rev-vdW-DF2 run on splitting of chemisorbed HCl into chlorine and hydrogen adatoms on Mo(321) pre-covered by chlorine at 7.2 atoms/nm², 1.11 nm² cell (remark: the saddle has no imaginary mode on a rigid slab; the saddle is mainly another motion than the bond's breaking) finished: Cl–H distance in the transition state, breaking bond = 1.34 Å, net atomic Bader charges summed over the adsorbate in the transition state = -0.11 e, ZPE correction to the forward barrier = -0.03 eV
rev-vdW-DF2 run on HCl(a) → Cl(a) + H(a) dissociation step on the Si/Ti-terminated Ti5Si3(0001) facet (remark: the program warned about an electronic state; the saddle is mainly another motion than the bond's breaking) finished: Cl–H distance in the transition state, breaking bond = 1.31 Å, transition-state imaginary-mode wavenumber with immobile slab atoms, sign dropped = 162 1/cm, net atomic Bader charges summed over the adsorbate in the transition state = -0.03 e, ZPE correction to the forward barrier = -0.02 eV
rev-vdW-DF2 run on splitting of chemisorbed HCl into chlorine and hydrogen adatoms on Rh(211) pre-covered by chlorine at 5.6 atoms/nm², 1.07 nm² cell finished: Cl–H distance in the transition state, breaking bond = 1.53 Å, transition-state imaginary-mode wavenumber with immobile slab atoms, sign dropped = 561 1/cm, net atomic Bader charges summed over the adsorbate in the transition state = -0.09 e, ZPE correction to the forward barrier = -0.12 eV